{"formula": "interstitial Be in amorphous W39Si23N38", "case": "relaxed from the largest voids, site-averaged", "xc": "r²SCAN", "remark": "a learned potential made the glass", "magnetic moment of Be at its equilibrium site [μ_B]": 0, "nearest-neighbor distance of Be in the relaxed structure [Å]": 1.67}
{"formula": "Be substituting for W in amorphous W36Si14N50", "case": "mean across local environments, one per site", "xc": "r²SCAN", "remark": "a learned potential made the glass", "magnetic moment of Be [μ_B]": 0, "shortest interatomic distance from Be [Å]": 1.66}